First-principles data

ZrSe2S (space group P21/m)
functional: G0W0 from r2SCAN, with spin-orbit coupling where it matters, at 300 K
conduction-band density of states mass from G₀W₀: 0.87 m0

K2O6SbTa (space group P4/mmm)
functional: G0W0 from r2SCAN, with spin-orbit coupling where it matters, at 300 K
conduction-band density of states mass from G₀W₀: 0.27 m0

K8Bi3Ta5O24 (space group C2/m)
functional: G0W0 from r2SCAN, with spin-orbit coupling where it matters, at 300 K
conduction-band density of states mass from G₀W₀: 0.58 m0

ZnPdO3 (space group P-31c)
functional: G0W0 from r2SCAN, with spin-orbit coupling where it matters, at 300 K
conduction-band density of states mass from G₀W₀: 3.92 m0

HfPd2S6 (space group P3m1)
functional: G0W0 from r2SCAN, with spin-orbit coupling where it matters, at 300 K
conduction-band density of states mass from G₀W₀: 2.45 m0